{"compound": "bare Co(0001) surface", "system": "ordered monolayer of the alkyne C6H10 (R-C≡CH → RCC* + ½ H2, R = butyl), packing density 5.44 molecules/nm², 2 per supercell", "method": "BEEF-vdW on rev-vdW-DF2 geometries", "remark": "not checked against measurements; uncertain by about 0.2 μB", "change in spin moment of the ferromagnetic slab upon adsorption [μB per molecule]": -1.1}